First-principles data

formula & space group & method & result \\
\hline
CuNbMo14 & Cmmm & r²SCAN & mass density 9.960 g/cm³; ⟨d_NN⟩ 2.705 Å; lattice parameter a 6.308 Å; unit-cell edge length b 8.915 Å; length of lattice vector c 8.892 Å; average distance from the Cu site to its 8 nearest neighbors 2.739 Å \\
NaHSe & P4mm, #99 & rev-vdW-DF2 & mass density 2.264 g/cm³; ⟨d_NN⟩ 1.988 Å; lattice parameter a 4.213 Å; length of lattice vector c 4.255 Å; min. NN distance for Na 2.980 Å \\